ordered In0.6Ga0.4P0.6Sb0.3As0.1 [Pm]; PET-MAD-S 1.6 (machine-learned potential); ΔHf: -0.3 eV atom⁻¹